According to HISS, C on O's site next to interstitial Cu in α-quartz SiO2 (space group P3221) (net spin 2 μB at charge +1 and 1 μB at charge 0) (remark: the spin is unsure; one vibration describes it poorly; such values missed their lab check) has a mean number of phonons emitted (Huang–Rhys factor) on relaxing in charge state +1 from the charge 0 geometry of 54, an effective phonon energy ħΩ in charge state +1, along the +1/0 configuration coordinate of 15 meV, a mean number of phonons emitted (Huang–Rhys factor) on relaxing in charge state 0 from the charge +1 geometry of 86, an effective phonon energy ħΩ in charge state 0, along the +1/0 configuration coordinate of 13 meV, a luminescence band width at 0 K for capture of an electron by the defect with charge +1 of 0.53 eV and a 0 K emission peak width (FWHM) for capture of a VBM hole by the 0 charge state of 0.49 eV. According to HISS, C_Si-Ti_Si in beta-Si3N4 (total magnetic moment 1 μB for q = -1 and 0 μB for q = -2, metastable configuration at q = -1) (remark: the spin is unsure; a lower electronic state was found; one vibration describes it poorly; such values missed their lab check) has a mean number of phonons emitted (Huang–Rhys factor) on relaxing in charge state -1 from the charge -2 geometry of 26, an effective phonon energy ħΩ in charge state -1, along the -1/-2 configuration coordinate of 87 meV, a mean number of phonons emitted (Huang–Rhys factor) on relaxing in charge state -2 from the charge -1 geometry of 37, an effective phonon energy ħΩ in charge state -2, along the -1/-2 configuration coordinate of 62 meV and a 0 K emission peak width (FWHM) for capture of a VBM hole by the -2 charge state of 0.61 eV. At the DD-r2SCAN level, a N_O center in MgO (total magnetic moment 0 μB for q = +3 and 1 μB for q = +2) (remark: it has rearranged away from the named sites; a lower electronic state was found; one charge is never the lowest (negative U); one vibration describes it poorly; such values missed their lab check) shows a mean number of phonons emitted (Huang–Rhys factor) on relaxing in charge state +3 from the charge +2 geometry of 32, an effective phonon energy ħΩ in charge state +3, along the +3/+2 configuration coordinate of 76 meV, a mean number of phonons emitted (Huang–Rhys factor) on relaxing in charge state +2 from the charge +3 geometry of 110 and an effective phonon energy ħΩ in charge state +2, along the +3/+2 configuration coordinate of 43 meV.